With optB88-vdW//rev-vdW-DF2, we obtain for the reaction Ir(EtCp)(chd)* → Ir(chd)* + (EtCp)* on Ir(111) precovered with 7.4 O per nm² (1.61 nm² cell, chd: 1,3-cyclohexadiene) (remark: the same calculation in rev-vdW-DF2 missed its lab check on clean surfaces' barriers; includes a transfer of charge that depends on the cell, and is probably overstated; an adsorbed state may be short-lived; only an estimate, as no saddle converged) an Ea from the adsorbed reactant of 0.68 eV. With RPBE//rev-vdW-DF2, we obtain for the reaction Ta(N(CH3)2)5(NH3)* → Ta(N(CH3)2)5(NH2)* + H* on N-terminated ε-TaN(10-11) (remark: further bonds break past the saddle) an Ea from the adsorbed reactant of 1.08 eV.